Computed values

tetragonal TaNbAs$_{2}$O$_{10}$ (space group P4mm, No. 99)
functional: r²SCANh
remark: doubtful: it includes the strain energy of another functional's geometry
ΔH$_{mix}$ relative to NbAsO$_{5}$ (P4/nmm) and TaAsO$_{5}$ (P4/nmm): 0.277 meV per atom